First-principles data

We ran transition-state theory on HSE06-D3(BJ)//r²SCAN+rVV10 (no better than guessing on published processes) on the initial uptake of (tert-butyl)phosphine with no inhibitor on bare Si(100), with buckled dimers (p(2×2)) versus methylated amorphous SiO2 (a model of SiOCH), with 2.8 Si-CH3 and 1.4 OH per nm² (precursor at 10 Pa) (remark: r2SCAN+rVV10 missed its lab check on sticking probabilities; first steps on ideal surfaces, not a film's selectivity; one patch of a glass that a learned potential made; the slab may have a lower form; this approach missed its lab check on selectivity; uptake on SiOCH may be too low; uptake on bare Si may be too low) and found that its log10 of the uptake rate on bare Si over that on SiOCH (400 °C) is 22.1.